DFT results

| Crystal | Space group | Theory | Result |
|---|---|---|---|
| monoclinic La$_3$CoIn intermetallic | C2/m | r2SCAN | interband ε$_2$ at 0.5 eV 64; interband ε$_2$ at 0.75 eV 37; interband ε$_2$ at 1 eV 34; interband ε$_2$ at 1.25 eV 29; interband ε$_2$ at 1.5 eV 28; interband ε$_2$ at 2 eV 23 |
| tetragonal ScAu$_2$ intermetallic | I4/mmm | r2SCAN | Bader partial charge averaged over Sc sites 1.70 e; Bader partial charge averaged over Au sites -0.85 e |
| Sc2TiRu3 | P4/mmm | r2SCAN | atomic volume 16 Å^3/atom |
| ZnVTeO6 | C2/c | HSE06 | maximum absolute site-projected moment within V spheres 0.79 μB |